Computed values

With r²SCAN+rVV10, we obtain for the band of the antisymmetric Hf-Cl stretch of Cl bonded to Hf (mixed with the skeletal bend at Hf bonded to two Cl and three O; 2 modes per cell) at the reacting site after the step O-HfCl3* + iPrOH → O-HfCl2(OiPr)* + HCl (earlier: HfCl4 binds at O-H and loses Cl as HCl) on α-cristobalite SiO2(101) surface with 4.9 single silanol groups per nm² (1.6 nm² cell) (remark: such values missed their lab check in r2SCAN+rVV10; the product may have lower forms; less sure, as it couples to atoms that were held) an ω_harm (lowest mode of the band) of 338 cm⁻¹ and a max. harmonic freq. in the band of 346 cm⁻¹.
With r²SCAN+rVV10, we obtain for the band of the Si-H stretch of SiH bonded to three Si (3 modes per cell) beside the reacting site before the step SiHCl3(g) → SiHCl2* + Cl* (at two bonded surface atoms (bare Si and bare Si)) on otherwise H-covered Si(110) (1.3 nm² cell) an ω_harm (lowest mode of the band) of 2134 cm⁻¹ and a max. harmonic freq. in the band of 2157 cm⁻¹.
With r²SCAN+rVV10, we obtain for the band of the bend of OH bonded to two Hf (the 3rd highest in wavenumber of 5 such; 2 modes per cell) at the reacting site after the step O-H* + TiCl4 → O-TiCl3* + HCl on hydroxylated monoclinic HfO2(-111) slab carrying 2.3 bridging and 2.3 terminal OH groups per square nanometer (1.3 nm² cell) (remark: such values missed their lab check in r2SCAN+rVV10; the product may have lower forms) an ω_harm (lowest mode of the band) of 919 cm⁻¹ and a max. harmonic freq. in the band of 926 cm⁻¹.
With r²SCAN+rVV10, we obtain for the band of the bend of CH bonded to two C and Ru (mixed with the C-C stretch of CH bonded to two C and Ru; the highest in wavenumber of 6 such; 2 modes per cell) at the reacting site before the step C5H5* + H* → CpH (earlier: CpH dissociates at a bond to H) on Ru(0001) (clean) (1.0 nm² cell) (remark: such values missed their lab check in r2SCAN+rVV10) an ω_harm (lowest mode of the band) of 1364 cm⁻¹ and a max. harmonic freq. in the band of 1382 cm⁻¹.